bare GaN(10-10), Cl atom (bonded to Si, and to Ga of the surface; Cl-Si 2.13 Å, Cl-surface Ga 2.53 Å; one of 2 alike) of intact adsorbed Si2Cl6, coverage 1.01 per nm² / PBEsol ΔSCF on r²SCAN+rVV10 geometries (remark: not checked against measurements; partly dissociated, with a bond stretched by over 18%; at best metastable, as a reacted form is lower) / core-level Cl 2p3/2 binding-energy shift (relative to Cl bonded to Si in gaseous Si2Cl6): -1.12 eV
a-HfO₂ with F coverage of 6.7 nm⁻², Cl atom (bonded to Si; one of 3 alike) of intact adsorbed SiCl4, adsorption density 0.84 nm⁻² / r²SCAN ΔSCF on r²SCAN+rVV10 geometries (remark: not checked against measurements; one small patch, and a learned potential made the glass; the surface is metastable, as it has a lower form; at best metastable, as a reacted form is lower) / core-level Cl 2p3/2 binding-energy shift (relative to Cl bonded to Si in gaseous SiCl4): -0.07 eV / initial-state part of the Cl 2p3/2 shift (relative to Cl bonded to Si in gaseous SiCl4): 0.80 eV / final-state (screening) part of the Cl 2p3/2 shift (relative to Cl bonded to Si in gaseous SiCl4): -0.87 eV
low-cristobalite SiO₂ (101) facet terminated by single silanols at 4.9/nm², Cl atom (in ClH2NOV; bonded to V) of the adsorbed product of the step O-VOCl2* + NH3 → O-VOCl(NH2)* + HCl (earlier: VOCl3 binds at O-H and loses Cl as HCl), adsorption density 0.61 nm⁻² / HSE06 ΔSCF on r²SCAN+rVV10 geometries (remark: not checked against measurements; the product may have lower forms) / core-level Cl 2p3/2 binding-energy shift (relative to Cl bonded to V in gaseous VOCl3): -1.26 eV
pristine (0001) facet of α-phase Al₂O₃, Cl atom (in Cl5W; bonded to W; one of 3 alike) of reacted WCl6 (split into Cl5OW (with O from the slab, on Al) and Cl (on Al)), adsorption density 0.73 nm⁻² / HSE06 ΔSCF on r²SCAN+rVV10 geometries (remark: not checked against measurements; other products may be lower; less sure, as electrons probably drifted into a level that the hole pulls down) / core-level Cl 2p3/2 binding-energy shift (relative to Cl bonded to W in gaseous WCl6): -1.07 eV
TiN(100) (clean surface), Cl atom (in C2H6ClSi; bonded to Si, and to Ti of the surface) of reacted SiMe2Cl2 (split into C2H6ClSi (on Ti) and Cl (on Ti)), adsorption density 0.86 nm⁻² / PBEsol ΔSCF on r²SCAN+rVV10 geometries (remark: not checked against measurements; other products may be lower) / core-level Cl 2p3/2 binding-energy shift (relative to Cl bonded to Si in gaseous SiMe2Cl2, after adding the adsorbate-free surface's work function): -3.44 eV
β-Si3N4(0001) with 6.0 Si-H and 6.0 NH per nm², Cl atom (bonded to Hf; one of 4 alike) of intact adsorbed HfCl4, coverage 0.67 per nm² / HSE06 ΔSCF on r²SCAN+rVV10 geometries (remark: not checked against measurements) / core-level Cl 2p3/2 binding-energy shift (relative to Cl bonded to Hf in gaseous HfCl4): -1.77 eV